First-principles data

Calculations on ZrMnFeP2 (I-4m2) with DFT-r2SCAN yield a position of the reflectivity dip of 510 nm and a reflectance at the local minimum of the reflection spectrum of 39 %.

Calculations on CaMgAsI (R-3m) with r2SCAN+rVV10 yield a conduction-band effective mass parallel to the ab plane of 0.32 m_e and an electron effective mass along the c axis of 3.4 m_e.